When K2TeSe in P31m, #157 is calculated with HSE06+D3, the E_form is -1.02 eV/atom.

When LiC (orthorhombic, Immm) is measured, the formation enthalpy is -0.154 eV/atom (298.15 K). When LiC in Cmcm is calculated with r²SCAN, the E_form is 0.07 eV/atom.

When CaTi2O4 in Cmcm is calculated with r2SCAN+U, the E_form is -3.28 eV/atom.

When KAuS in C2/m, #12 is calculated with r2SCAN+rVV10, the E_form is -0.81 eV/atom.

When La3RhO in Pnma, #62 is calculated with r²SCAN, the E_form is -1.58 eV/atom.

When Cs2HgGeSe4 in C2/c, #15 is calculated with r2SCAN+rVV10, the E_form is -0.87 eV/atom.

When CuBe in R-3m, #166 is calculated with GGA-PBEsol, the E_form is -0.08 eV/atom.

We ran r²SCAN on BeGaBO4 in I2_12_12_1, #24 and found that its E_form is -2.42 eV/atom.